Calculated properties

chalcopyrite BeSiP<sub>2</sub>; MS1; theoretical minimum direct band gap 1.735 eV